Computed values

CCSD(T)//ωB97X-D3(BJ) gives the process SiHFBrI(g) + e⁻ → SiHFBr(g) + I⁺(g) + 2e⁻ (remark: not checked against measurements) a thermochemical threshold energy at 0 K of 13.44 eV.
RPBE on r2SCAN geometries gives Ir_W substitutional defect in amorphous W39Si23N38 (mean over sites) (remark: not checked against measurements; a learned potential made the glass) a substitution energy (against bulk Ir and bulk W) of -0.15 eV.
harmonic transition-state theory on RPBE//rev-vdW-DF2 predicts that CH3CH2OH* + Br* -> CH3CH2O* + HBr* on Mo (110) has a log10 of the forward rate constant in s⁻¹ (200 °C, per site at unit coverages) of -1.3, a log10 of the forward rate constant in s⁻¹ (300 °C, per site at unit coverages) of 1.1, a log10 of the forward rate constant in s⁻¹ (400 °C, per site at unit coverages) of 2.9 and a log10 of the backward rate constant in s⁻¹ (300 °C, per site at unit coverages) of 9.2.
LAK ΔSCF on r2SCAN geometries gives an In atom (with a share of the trapped electrons; neighbours O at 2.13, 2.14 and 2.19 Å; nearest metal In at 3.00 Å; 2.39 Å from the defect) at interstitial H (charge -1; as a hydroxyl; nearest metals In at 2.4 Å, In at 2.5 Å, In at 2.6 Å, In at 2.7 Å and In at 2.9 Å) in amorphous In-Ga-Zn-O (In:Ga:Zn = 10:1:1) (remark: not checked against measurements; a learned potential made the glass; the structure isn't a minimum in HSE06; it may ionize in a larger cell; metals trap two of the electrons, and in HSE06 such forms are almost never as stable as charge +1; includes a lasting rearrangement of the glass; without the cell's charged background, about 0.2 eV higher per unit of positive charge) a core-level In 3d binding-energy shift (relative to its element's mean in the defect-free film) of -0.24 eV.
transition-state theory on rev-vdW-DF2//r2SCAN+rVV10 gives MoO2Cl2 adsorbed on a full inhibitor layer of acetylacetone (enol) (bound by Hacac → C5H7O2* + ½ H2; 2.7 per nm²) on clean (110) facet of W (1.48 nm² cell) (remark: not checked against measurements; it binds more strongly between the inhibitors; with estimated vibrations) a log10 of the rate constant of molecular desorption in s⁻¹ (250 °C) of 12.8.
PBE0-D3(BJ)/SMD//B3LYP-D4 with no outer waters gives the ligand-exchange equilibrium [Zr(OH)2(H2O)6]²⁺ + C4H6O6 ⇌ [Zr(C4H4O6)(H2O)6]²⁺ + 2 H2O in water (ligand, in any protonation state: L-tartrate) (remark: not checked against measurements, and ωB97M-V/SMD's mean absolute error on binding constants is 8.1 log units) a log10 of the equilibrium constant at 25 °C of 9.0.
harmonic transition-state theory on RPBE//rev-vdW-DF2 gives the reaction Ir(MeCp)(chd)* + O* → Ir(cyclo[CH2CHCHCHCHCH])(MeCp)* + OH* on Ir(111) (chd: 1,3-cyclohexadiene) a log10 of the forward rate constant in s⁻¹ (200 °C, per site at unit coverages) of 5.8, a log10 of the forward rate constant in s⁻¹ (300 °C, per site at unit coverages) of 7.2, a log10 of the forward rate constant in s⁻¹ (400 °C, per site at unit coverages) of 8.3 and a log10 of the backward rate constant in s⁻¹ (300 °C, per site at unit coverages) of 0.0.
rev-vdW-DF2 predicts that H atom transfer from adsorbed SiH2 to the Si-terminated TaSi2(10-12) surface, leaving SiH* has a Si-H distance in the transition state (breaking bond) of 2.00 Å, a magnitude of the transition state's imaginary frequency (rigid slab) of 387 cm-1, a net Bader charge on the adsorbate in the transition state of -0.43 e and a zero-point correction to the forward barrier of -0.05 eV.
PBEsol + transition-state theory with r2SCAN vibrations predicts that a single gold atom adsorbed on the Al-terminated (001) facet of P21/m-structured AuAl (ideal cut, lowest-energy termination, cell with β = 92°) (remark: the same calculation in r2SCAN missed its lab check on pure metals' adatoms; its lowest form is Al vacancy plus Al adatom plus Au adatom; a lower path may exist; this ideal face wouldn't be stable in equilibrium) has a log10 of the defect's own diffusion coefficient in cm²/s at 300 °C (along [010]) of -7.3, a log10 of the surface mass-transport diffusivity δD in cm³/s at 100 °C (along [010], stoichiometric crystal) of -21.4, a log10 of the surface mass-transport diffusivity δD in cm³/s at 300 °C (along [010], stoichiometric crystal) of -17.5 and a log10 of the surface mass-transport diffusivity δD in cm³/s at 400 °C (along [010], stoichiometric crystal) of -16.4.
B2GP-PLYP-D3(BJ)//ωB97X-D3(BJ) gives the gas-phase dissociative electron attachment e⁻ + ZnCl(StBu) → Zn(StBu) + Cl⁻ (remark: not checked against measurements) a thermochemical threshold energy at 0 K of 0.93 eV.
transition-state theory on HSE06-D3(BJ)//r2SCAN+rVV10 gives the reaction PH3(g) → PH2* + H* (dissociative adsorption) at the two atoms of one dimer (bare Si and bare Si) on clean Si(001)-2×1, with one Sb atom in the nearest like top site that isn't bonded to the site (2.36 nm² cell) (remark: r2SCAN+rVV10 missed its lab check on barriers; the adsorbed state is at another site) a log10 of the rate constant of crossing the barrier in s⁻¹ (from the adsorbed state, 400 °C) of 7.0, a log10 of the rate constant of crossing the barrier in s⁻¹ (from the adsorbed state, 600 °C) of 8.3, a log10 of the rate constant of crossing the barrier in s⁻¹ (from the adsorbed state, 800 °C) of 9.1 and a log10 of the rate constant of crossing the barrier in s⁻¹ (from the adsorbed state, 1000 °C) of 9.6.
r2SCAN-D4//ωB97X-D3(BJ) predicts that the unimolecular decomposition of CoI(CO)(g) to Co(CO)(g) and I(g) (remark: not checked against measurements) has a bond dissociation energy at 0 K of 3.47 eV.
scalar-relativistic Hartree-Fock gives an isolated pair of neutral He and Fe atoms (lowest electronic state found, relative to the separate atoms) (remark: not checked against measurements) an interaction energy (0.05 Å apart) of 10381.4 eV, an interaction energy (0.07 Å apart) of 6559.4 eV, an interaction energy (0.1 Å apart) of 3876.1 eV, an interaction energy (0.125 Å apart) of 2731.6 eV, an interaction energy (0.15 Å apart) of 2021.4 eV and an interaction energy (0.2 Å apart) of 1202.7 eV.
CCSD(T)//ωB97X-D3(BJ) gives the gas-phase electron-impact dissociative ionization BCl(OH2) + e⁻ → H2O⁺ + BCl + 2e⁻ (remark: not checked against measurements) a thermochemical threshold energy at 0 K of 12.63 eV.
r2SCAN-D4//ωB97X-D3(BJ) predicts that the process CH2FCF3(g) + e⁻ → CF3CH2(g) + F⁺(g) + 2e⁻ (parent molecule: 1,1,1,2-tetrafluoroethane) has a thermochemical threshold energy at 0 K of 22.04 eV.
RPBE on rescaled r2SCAN geometries gives a free-standing wire, 0.8 nm across and running along [100], of copper dialuminide [I4/mcm, #140] (21 atoms per repeat, as Al14Cu7, 300 K, current along the wire) (remark: not checked against measurements) a ballistic conductance of 4.70 G₀, a ballistic conductance per cross-sectional area of 0.695 ×10¹⁵ S/m², a ratio to the bulk's ballistic conductance per area of 0.737 and a ratio to the bulk's conductivity (at the same constant relaxation time) of 0.551.